Simulation summary

Formula  Space group  Theory  Length of lattice vector a [Å]  Length of lattice vector b [Å]  Unit-cell edge length c [Å]  ρ [g cm⁻³]  Average nearest-neighbor distance [Å]  β (conventional cell) [degrees]
Ag5Al6  #12  r2SCAN meta-GGA  9.313  2.868  13.53  6.443  2.762  90.64